Calculated properties

revTPSS predicts that Ba₂ZrTiO₆ [P4/mmm] ([110] axis strained uniaxially by -1.5%) has a me* of 0.68 m_e.
DFT (PBEsol) predicts that Ga6InAlN8 [P-42m] (+0.5% biaxial strain in the (001) plane) has an a-axis length of 4.567 Å, a c-axis length of 9.020 Å, a mass density of 5.933 g cm⁻³, a ⟨dNN⟩ of 1.947 Å, a minimum distance from N to its nearest neighbors of 1.898 Å and a first-shell N bond distance (max.) of 2.119 Å.
MACE-MPA-0 (machine-learned potential) predicts that CaYGaO4 [I4mm] (remark: without LO-TO splitting) has a highest optical phonon frequency at Γ of 706 cm⁻¹.
PET-OMAD-S (machine-learned potential) predicts that GaAlSb2 [P-4m2] has a V/N of 28.8 Å³ per atom.
LDA (VWN) gives PtNi₃SiGe₃ [Pm] a DOS near EF (about ±0.2 eV) of 0.317 states/eV per atom.
PBEsol0 gives In₃BN₄ [P3m1] a calculated band gap of 1.77 eV.
DFT (PBEsol) gives Ti₂WAl₉ [P4/mmm] ([001] axis strained uniaxially by -0.8%) a V/N of 15.2 Å³ per atom.
rev-vdW-DF2 predicts that TiSn₂S₂Se₄ [P3m1] has a ΔHf of -0.64 eV per atom.